First-principles data

PET-OMat-S (machine-learned potential) predicts that Cd5NiO6 in C2/m has a bulk modulus B of 130 GPa.